Simulation summary

r²SCAN+U predicts that CeNi(BO3)2 (R-3) has an average spin moment m$_s$ per Ni site including the moments it induces of 2 μB.

r2SCAN gives Sr$_3$Fe$_2$ZrO$_9$ (P$\bar{3}$m1) an average spin moment m$_s$ per Fe site including the moments it induces of 3.98 μB.

r²SCAN+U predicts that Ag$_2$ZnNiF$_6$ (P$\bar{1}$) has an average spin moment m$_s$ per Ni site including the moments it induces of 2 μB.

r²SCAN+U predicts that post-perovskite NaNiF$_3$ has an average spin moment m$_s$ per Ni site including the moments it induces of 2 μB.

r2SCAN gives Bi3MnO7 (Pm) an average spin moment m$_s$ per Mn site including the moments it induces of 2.96 μB.

r²SCAN+U predicts that EuPdCd (Pnma) has an average spin moment m$_s$ per Eu site including the moments it induces of 7.16 μB.

r²SCAN+U gives Cs$_2$LiTi$_3$F$_{12}$ (R$\bar{3}$m) an average spin moment m$_s$ per Ti site including the moments it induces of 1 μB.

r²SCAN+U+rVV10 gives FrNaFe2Cl8 (C2/m) an average spin moment m$_s$ per Fe site including the moments it induces of 5 μB.

r²SCAN+rVV10 predicts that C$_7$H$_5$FeNO$_5$ (P2$_1$/c) has an average spin moment m$_s$ per Fe site including the moments it induces of 4 μB.

r2SCAN gives CuMnFeO4 (P4122) an average spin moment m$_s$ per Mn site including the moments it induces of 2.9 μB and an average spin moment m$_s$ per Fe site including the moments it induces of 4.9 μB.

r²SCAN+U gives CoGa$_2$TeO$_6$ (C2/c) an average spin moment m$_s$ per Co site including the moments it induces of 3 μB.

r²SCAN+U predicts that AgBiCoF$_6$ (P$\bar{3}$1c) has an average spin moment m$_s$ per Co site including the moments it induces of 3 μB.

r2SCAN predicts that Gd$_3$BiSn$_4$O$_{14}$ (R$\bar{3}$m) has an average spin moment m$_s$ per Gd site including the moments it induces of 7 μB.

r²SCAN+rVV10 predicts that KHgRuBr$_6$ (P312) has an average spin moment m$_s$ per Ru site including the moments it induces of 1 μB.

r2SCAN gives PtAu(SO$_4$)$_2$ (C2/m) an average spin moment m$_s$ per Pt site including the moments it induces of 1 μB.

r2SCAN gives GdBiV$_2$O$_8$ (I$\bar{4}$m2) an average spin moment m$_s$ per Gd site including the moments it induces of 7 μB.

r2SCAN gives ZnMn$_2$O$_4$ (I4$_1$/amd) an average spin moment m$_s$ per Mn site including the moments it induces of 3.93 μB.

r²SCAN+U gives ZnCr$_2$VO$_6$ (P1) an average spin moment m$_s$ per V site including the moments it induces of 1 μB.

r2SCAN gives ZrCo$_2$Al$_5$ (I4/mmm) an average spin moment m$_s$ per Co site including the moments it induces of 0.24 μB.

r2SCAN predicts that ZrMn$_4$Si$_2$ (P4$_2$/mnm) has an average spin moment m$_s$ per Mn site including the moments it induces of 2.79 μB.

r²SCAN+U gives LiMn$_2$P$_3$O$_{10}$ (P2$_1$/m) an average spin moment m$_s$ per Mn site including the moments it induces of 5 μB.

r²SCAN+U gives BaMnF$_5$ (P2$_1$2$_1$2$_1$) an average spin moment m$_s$ per Mn site including the moments it induces of 4 μB.

r²SCAN+rVV10 predicts that AgAu$_2$F$_8$ (P$\bar{1}$) has an average spin moment m$_s$ per Ag site including the moments it induces of 1 μB.

r²SCAN+U+rVV10 predicts that MgCoBr4 (C2/m) has an average spin moment m$_s$ per Co site including the moments it induces of 3 μB.

r2SCAN predicts that rutile-like MnC4N6 has an average spin moment m$_s$ per Mn site including the moments it induces of 5 μB.

r2SCAN gives Tb$_3$FeGaS$_7$ (P6$_3$) an average spin moment m$_s$ per Fe site including the moments it induces of 3.88 μB.

r²SCAN+U gives Ba$_2$Co(PO$_4$)$_2$ (P2$_1$/c) an average spin moment m$_s$ per Co site including the moments it induces of 3 μB.

r²SCAN+U predicts that K$_2$ZnCoF$_6$ (Fm$\bar{3}$m) has an average spin moment m$_s$ per Co site including the moments it induces of 3 μB.

r²SCAN+rVV10 gives C$_{16}$H$_{14}$CoN$_4$O$_2$S$_2$ (P$\bar{1}$) an average spin moment m$_s$ per Co site including the moments it induces of 3 μB.

r²SCAN+U gives AgZnCrF$_6$ (P$\bar{3}$1c) an average spin moment m$_s$ per Cr site including the moments it induces of 3 μB.

r2SCAN gives YRuF$_6$ (C2/m) an average spin moment m$_s$ per Ru site including the moments it induces of 1 μB.

r2SCAN predicts that BaCaMnTe$_3$ (Pnma) has an average spin moment m$_s$ per Mn site including the moments it induces of 4.91 μB.